PBEsol gives NaSr₂CsCl₆ [R3] (on the lattice of NaSr2TlCl6) an ε_s of 6.6.
PBEsol predicts that Cs2ThCl4I2 [C2/m] has an ε_s of 8.0.
PBEsol predicts that CsK₄Cl₅ [Immm] (on the lattice of CsRb4Cl5) has an ε_s of 9.6.
PBEsol predicts that K₂TlI₃ [Immm] has an ε_s of 9.3.
r2SCAN gives Co₂P₂SeS [P2₁] an ε_s of 22.0.
r2SCAN predicts that Rb₂CaThO₄ [P2/m] (+3.6% biaxial strain in the (010) plane) has an ε_s of 16.9.
N12 predicts that Na₂BaSrBi₂ [P-4m2] (remark: doubtful) has an ε_s of 12.9.
r2SCAN predicts that FrNa₂AsS₄ [I-42m] (+2.25% biaxial strain in the (100) plane, other dimensions held) has an ε_s of 7.1.
r2SCAN predicts that Cd₂SnSiP₄ [I-4] has an ε_s of 12.9.
PBEsol predicts that Sr₂CaB₂O₆ [C2/m] has an ε_s of 12.7.
r2SCAN gives SrHgO₂ [P6₃/mmc] an ε_s of 6.9.
LDA predicts that NaIn2I3 [Immm] (-3% biaxial strain in the (010) plane) has an ε_s of 16.7.